Simulation summary

Compound & Space group & System & Functional & Remark & Isotropic ²⁹Si hyperfine coupling a [MHz] & Axial ²⁹Si hyperfine coupling b (A∥ = a + 2b) [MHz] \\
\hline
diamond cubic Si & Fd$\bar{3}$m, cubic & substitutional nickel impurity (Ni$_{\mathrm{Si}}$), charge -1, spin 1/2, about Cs symmetry, nucleus: Si with 4 Si at 2.36 to 2.39 Å, 3.86 Å from the atom with the most spin, mean of 2 alike & DD-PBE0 on HSE06 geometries & not the lowest state that a search found; the ground state is unsure; the isotropic part lacks core polarization & 3.94 & 0.45 \\